Calculated properties

unsupported 6-cation-layer (100) slab cleaved from ferroelectric o-HfO2 (Pca21), polar along c, 1×2 lateral cell, bare faces, La–F co-doping (1 La for Hf, 1 F for O) per 51 Å², at the outermost cation layer
functional: r2SCAN+rVV10
remark: not checked against measurements; the doped film is only metastable
La dopant solution energy vs. hexagonal La2O3 and HF taken in and monoclinic HfO2 and H2O expelled: -2.730 eV per La
vacuum-level offset of the doped film minus that of the undoped film (dopant-side face relative to the opposite face): -1.02 eV

unsupported 6-cation-layer (010) slab cleaved from ferroelectric o-ZrO2 (Pca21), polarization axis c, 2×1 in-plane supercell, no surface passivation, 2 Zr replaced by La plus 1 O vacancy per 54 Å², substitution in the cation layer nearest the surface
functional: r2SCAN+rVV10
remark: not checked against measurements; includes a lasting rearrangement of the host
La solution energy with hexagonal La2O3 as reactant and monoclinic ZrO2 as product: -0.610 eV per La
vacuum-level offset of the doped film minus that of the undoped film (dopant-side face relative to the opposite face): -2.05 eV

free-standing (001) slab of antipolar orthorhombic (Pbca) Hf0.5Zr0.5O2 with 6 cation layers, indexed on a 10.0 × 5.2 × 5.1 Å cell, Hf and Zr in alternate planes, bare, doped with 1 La for Hf and 1 interstitial H per 53 Å² cell, dopants in the second cation layer
functional: PBEsol on r2SCAN+rVV10 geometries
remark: not checked against measurements
energy of solution of hexagonal La2O3 with uptake of H2O and formation of monoclinic HfO2: -0.721 eV per La
vacuum-level offset of the doped film minus that of the undoped film (dopant-side face relative to the opposite face): -0.04 eV